RPBE on r²SCAN+rVV10 geometries predicts that a short-circuited Mo(110)/HfO2(001)/Mo(110) capacitor with a polar Pca2_1 film (8 cation planes thick, bcc Mo strained to fit the film, abrupt single-domain model, polarization counted from cubic fluorite, with 1/2 O added and 1/2 H added for each outermost cation at its top interface) (remark: not checked against measurements; such voltages were far off in lab checks, mostly with the wrong sign) has a built-in voltage (top electron barrier minus bottom, at zero displacement field) of -0.25 V. RPBE on r²SCAN+rVV10 geometries predicts that a short-circuited Mo(110)/Hf0.5Zr0.5O2(001)/Mo(110) capacitor with a polar Pca2_1 film (8 cation planes thick, ordered alloy, bcc Mo strained to fit the film, abrupt single-domain model, polarization counted from cubic fluorite, with Sc in place of all the outermost cations and 1/2 O removed for each outermost cation at its top interface) (remark: not checked against measurements; such voltages were far off in lab checks, mostly with the wrong sign) has a built-in voltage (top electron barrier minus bottom, at zero displacement field) of 0.23 V. RPBE on r²SCAN+rVV10 geometries predicts that a ferroelectric Pca2_1 Hf0.5Zr0.5O2(001) film sandwiched between Ti-terminated TiN(111) electrodes under short-circuit conditions (8 cation planes thick, ordered alloy, rock-salt TiN strained to fit the film, abrupt single-domain model, polarization counted from cubic fluorite, with Mo in place of the metal of the electrode's first plane at its top interface) (remark: not checked against measurements; such voltages were far off in lab checks, mostly with the wrong sign) has a built-in voltage (top electron barrier minus bottom, at zero displacement field) of 0.90 V. TASK on r²SCAN+rVV10 geometries predicts that a capacitor stack at 0 V (film: wurtzite AlN (0001), both electrodes: Ru (0001)) (8 cation planes thick, hcp Ru strained to fit the film, abrupt single-domain model, with 2/3 N added for each outermost cation at its top interface) (remark: not checked against measurements; such voltages were far off in lab checks, mostly with the wrong sign) has a built-in voltage (top electron barrier minus bottom, at zero displacement field) of -0.73 V. r²SCAN+rVV10 predicts that a shorted capacitor of wurtzite Al0.67Sc0.33N (0001) between Ti-ended TiN(111) electrodes (8 cation planes thick, ordered alloy with zigzag chains of the rarer cation, rock-salt TiN strained to fit the film, abrupt single-domain model, with Mo in place of the metal of the electrode's first plane at its top interface) (remark: not checked against measurements; the electrode is strained by up to 5.6%; an electrode reconstructed; such voltages were far off in lab checks, mostly with the wrong sign) has a built-in voltage (top electron barrier minus bottom, at zero displacement field) of 0.09 V. LDA on r²SCAN+rVV10 geometries predicts that a short-circuited Mo(110)/ZrO2(001)/Mo(110) capacitor with a polar Pca2_1 film (8 cation planes thick, bcc Mo strained to fit the film, abrupt single-domain model, polarization counted from cubic fluorite, with 1/2 O added and 1/2 H added for each outermost cation at its top interface) (remark: not checked against measurements; such voltages were far off in lab checks, mostly with the wrong sign) has a built-in voltage (top electron barrier minus bottom, at zero displacement field) of -0.10 V. r²SCAN+rVV10 gives a short-circuited W(110)/Hf0.5Zr0.5O2(001)/W(110) capacitor with a polar Pca2_1 film (8 cation planes thick, ordered alloy, bcc W strained to fit the film, abrupt single-domain model, polarization counted from cubic fluorite, with 1/2 O removed and 1/2 F added for each outermost cation at its top interface) (remark: not checked against measurements; such voltages were far off in lab checks, mostly with the wrong sign) a built-in voltage (top electron barrier minus bottom, at zero displacement field) of -0.15 V. RPBE on r²SCAN+rVV10 geometries gives a wurtzite-type AlN(0001) capacitor with Ti-terminated TiN(111) electrodes at zero bias (8 cation planes thick, rock-salt TiN strained to fit the film, abrupt single-domain model, with 2/3 N added for each outermost cation at its top interface) (remark: not checked against measurements; an electrode reconstructed; such voltages were far off in lab checks, mostly with the wrong sign) a built-in voltage (top electron barrier minus bottom, at zero displacement field) of 0.66 V. r²SCAN+rVV10 predicts that a shorted capacitor of tetragonal (P4mm) PbZr0.5Ti0.5O3 (001) between Pt(001) electrodes (16 cation planes thick, ending in (Zr,Ti)O2 below and PbO above, ordered alloy, fcc Pt strained to fit the film, abrupt single-domain model) (remark: not checked against measurements; such voltages were far off in lab checks, mostly with the wrong sign) has a built-in voltage (top electron barrier minus bottom, at zero displacement field) of 0.45 V.